Simulation summary

At the DD-PBE0 on HSE06 geometries level, a Cr substitutional on Si in sinoite (Si2N2O) (charge -2, spin 2, about C1 symmetry, nucleus: O with 1 Si at 1.58 Å and 1 Cr at 1.90 Å, 1.9 Å from the atom with the most spin) shows an isotropic ¹⁷O HFCC of 1.39 MHz, a ¹⁷O dipolar hyperfine coupling T (A∥ = a_iso + 2T) of 1.36 MHz, a quadrupolar coupling constant χ of oxygen-17 of -2.56 MHz and a spin density integrated over the atom's Voronoi cell of 0.072 electrons.
According to r2SCAN on HSE06 geometries, a Sc substitutional on Hf in m-HfO2 (charge +1, spin 1, about C1 symmetry, nucleus: O with 1 Sc at 2.16 Å and 2 Hf at 2.16 to 2.23 Å, with the most spin) (remark: a lower, rearranged state exists; in a test radical the isotropic part was over 25% off the all-electron value) has an isotropic ¹⁷O HFCC of -41.9 MHz and a ¹⁷O dipolar hyperfine coupling T (A∥ = a_iso + 2T) of -53.4 MHz.